Simulation summary

Within transition-state theory on optB88-vdW//r²SCAN+rVV10, the reaction MoCl5 → MoCl4* + Cl* at a full inhibitor layer of acetic acid (bound by AcOH → C2H3O* + O* + ½ H2; 3.9 per nm²), less one molecule per cell, on clean Mo(110) surface (1.54 nm² periodic slab, gas held at 10 Pa) (remark: not checked against measurements; an upper limit; the inhibitors move aside, over an unknown barrier; with estimated vibrations) is found to have a log10 of the reaction probability per collision (400 °C) of 0.0.

The reaction O-H* + HfCp(OMe)3 → O-Hf(C5H5)(OMe)2* + MeOH (with further changes of bonds; HfCp(OMe)3 = (cyclopentadienyl)trimethoxohafnium) on O-terminated TiN(111) with 1 ML O on the sites of the next N layer and H on 1/3 of the O atoms (0.93 nm² periodic slab, gas held at 10 Pa) was studied in transition-state theory on optB88-vdW//r²SCAN+rVV10 (remark: r2SCAN+rVV10 missed its lab check on sticking probabilities; an upper limit; no saddle was found), where its log10 of the reaction probability per collision (250 °C) equals 0.0.